DFT results

* Ca2Rh (space group I4/mcm), (101) surface, 4.6 Å film: DFT-HSE06 E_vac − E_F 2.89 eV
* Sc5Co2 (space group C2/c), (001) surface, 6.3 Å film: DFT-HSE06 E_vac − E_F 3.23 eV
* SrCuMnSe₃ (space group P2₁/m, monoclinic), (010) surface plane, 5.9 Å slab: DFT-HSE06 E_vac − E_F 4.29 eV
* GdFe₂B₂ (space group I4/mmm, tetragonal), (100) surface plane, 3.6 Å slab: DFT-r2SCAN E_vac − E_F 2.90 eV
* In2CoNiSb2, (11-20) film, about 9 Å thick ({110} on the underlying cubic axes), with Cu for the outermost Co: DFT-HSE06 (remark: doubtful) E_vac − E_F 4.38 eV
* Lu2Ni2In (space group P4/mbm), (100) surface, 7.2 Å film: DFT-r2SCAN E_vac − E_F 3.30 eV
* NpS2 (space group P4/nmm), (001) surface, 22.4 Å film: DFT-HSE06 E_vac − E_F 5.11 eV
* Ba₃Ti₂O₆ (space group I4/mmm, tetragonal), (101) surface plane, 7.8 Å slab: DFT-r2SCAN E_vac − E_F 2.17 eV
* Sc₅PtAu₄ (space group P4/mmm, tetragonal), (101) surface plane, 13.2 Å slab: HSE03 E_vac − E_F 3.54 eV
* BaMgAl₂Si (space group Imm2, orthorhombic), (100) surface plane, 9.0 Å slab: DFT-PBEsol E_vac − E_F 3.16 eV
* NbMo₈ (space group I4/mmm, tetragonal), (110) surface plane, 13.3 Å slab: r²SCAN+D3(BJ) E_vac − E_F 4.55 eV
* Rb₃Bi, (110) film, around 10 angstroms thick, outermost rubidium swapped out for potassium: PBEsol+D3(BJ) E_vac − E_F 2.79 eV
* Ir3Sn4, (10-11) film, about 7 Å thick, with Ge for the outermost Sn: DFT-PBEsol E_vac − E_F 4.77 eV
* SrMg₂Rh (space group R3m, rhombohedral), (112̄0) surface plane, 4.6 Å slab: DFT-PBEsol E_vac − E_F 3.15 eV
* Nb₂CSe₂, Si replacing C (Si(C)) in a sheet, substitution level 1/9: DFT-PBEsol E_vac − E_F 5.07 eV
* Y₅ZrSb₆ (space group C2/m, monoclinic), (010) surface plane, 19.3 Å slab: DFT-PBEsol E_vac − E_F 3.70 eV
* Ti₄MoNi (space group P4/mmm, tetragonal), (110) surface plane, 4.4 Å slab: DFT-r2SCAN E_vac − E_F 4.21 eV
* VCr₇ (space group I4/mmm, tetragonal), (100) surface plane, 4.0 Å slab: DFT (LDA) E_vac − E_F 4.53 eV
* Nb₄Ru₅Ir (space group P1̄, triclinic), (100) surface plane, 8.9 Å slab: DFT (LDA) E_vac − E_F 4.22 eV
* Y₄CS₃ (space group I4/mmm, tetragonal), (100) surface plane, 5.4 Å slab: DFT-HSE06 E_vac − E_F 2.35 eV
* Ta₂WMo₂S₁₀ (space group Cm, monoclinic), sheet, 2-layer-thick film: HSE06+D3(BJ) E_vac − E_F 6.08 eV
* TaNi₅ (space group C2/m, monoclinic), (100) surface plane, 11.4 Å slab: DFT-HSE06 E_vac − E_F 4.48 eV
* Mg₆In₂N (space group Fm3̄m, cubic), (111) surface plane, 15.3 Å slab: DFT-HSE06 E_vac − E_F 3.91 eV
* AgBrCl (space group Cm, monoclinic), sheet, 4-layer-thick film: DFT-r2SCAN (remark: doubtful) E_vac − E_F 6.54 eV